Simulation summary

formula & system & functional & remark & segregation energy at the most stable site, relative to a substitutional site in bulk NiSi2 (negative = favorable segregation) [eV] \\
\hline
Si-site As at the Σ11 symmetric tilt grain boundary with (113) boundary plane and [1-10] tilt axis in fluorite NiSi2 & area per solute atom of 0.72 nm² & GGA-PBEsol & not checked against measurements & -0.49 \\